1. tetragonal γ-LiAlO₂, (0 0 1) facet, 4.7 Å film: PBEsol surface energy 1.70 J/m2
2. O4 Si1 Zr1 [#216], (1 1 0) facet, 8.8 Å film: PBE surface energy 1.41 J/m2
3. RuP [Pnma], (100) surface, 5.5 Å film: PBE (remark: doubtful: it includes the strain energy of another functional's geometry) surface energy 2.27 J/m2
4. NbSiC2 [P63mc], (10-10) surface, 11.0 Å film: PBEsol (remark: doubtful: it includes the strain energy of another functional's geometry) surface energy 1.78 J/m2
5. WC-type TaN, (11-20) facet, 4.4 Å film: WC (remark: doubtful: it includes the strain energy of another functional's geometry) surface energy 3.74 J/m2
6. Ru, (10-10) facet, 14.1 Å film: RPBE (remark: doubtful: it includes the strain energy of another functional's geometry) surface energy 2.93 J/m2
7. Ba2 O3 Pd1 [#71], (1 0 0) facet, 5.8 Å film: PBEsol (remark: doubtful: it includes the strain energy of another functional's geometry) surface energy 1.42 J/m2
8. Mg6 Se1 Te5 [#164], (10-10) facet, 7.1 Å film: PBEsol surface energy 0.67 J/m2
9. wurtzite AlSb [P63mc], (11-20) surface, 8.7 Å film: r²SCAN surface energy 0.58 J/m2
10. AuGa2 [Fm-3m], (111) surface, 7.0 Å film: PET-OMAD-S (machine-learned potential) surface energy 0.65 J/m2
11. AgCuNiSn [F-43m], (110) surface, 6.7 Å film: LDA (remark: doubtful: it includes the strain energy of another functional's geometry) surface energy 1.49 J/m2
12. NaCl-type HfC, (1 1 0) facet, 8.1 Å film: PBE (remark: doubtful: it includes the strain energy of another functional's geometry) surface energy 3.74 J/m2 [lab value: HfC (phase not stated): mean surface energy 2.13 J/m² (1723 K, multiphase equilibrium)]
13. L12 AlFe3 [Pm-3m], (111) surface, 4.2 Å film: r²SCAN+rVV10 (remark: doubtful: it includes the strain energy of another functional's geometry) surface energy 2.38 J/m2
14. Co2 Ge1 Si1 [#4], (0 0 1) facet, 9.0 Å film: PBE (remark: doubtful: it includes the strain energy of another functional's geometry) surface energy 1.79 J/m2
15. CdHgS2 [Pca21], (100) surface, 10.8 Å film: r²SCAN surface energy 0.29 J/m2
16. Cu3 Pt1 [#10], (1 0 0) facet, 4.2 Å film: EAM (force field) surface energy 2.50 J/m2
17. δ′-NbN [#194], (10-10) facet, 10.2 Å film: PBEsol surface energy 2.61 J/m2
18. Ba1 O6 Sr1 Zr2 [#121], (1 0 0) facet, 8.8 Å film: PBE surface energy 1.04 J/m2
19. Au1 Ni1 [#166], (10-10) facet, 4.1 Å film: MACE-MPA-0 (machine-learned potential) surface energy 1.06 J/m2
20. SrCuSb [P63/mmc], (11-20) surface, 8.9 Å film: PBE (remark: doubtful: it includes the strain energy of another functional's geometry) surface energy 0.74 J/m2
21. Al1 Sc2 [#194], (11-20) facet, 4.9 Å film: CHGNet 0.3.0 (machine-learned potential) surface energy 0.84 J/m2
22. zinc-blende ZnS [F-43m], (110) surface, 15.4 Å film: PET-OMAD-S (machine-learned potential) surface energy 0.51 J/m2
23. Au1 La2 Pt1 [#38], (0 1 0) facet, 5.9 Å film: optB88-vdW surface energy 1.32 J/m2
24. Ag1 Bi1 S2 [#166], (11-20) facet, 6.0 Å film: MACE-MPA-0+D3(BJ) (machine-learned potential) surface energy 0.80 J/m2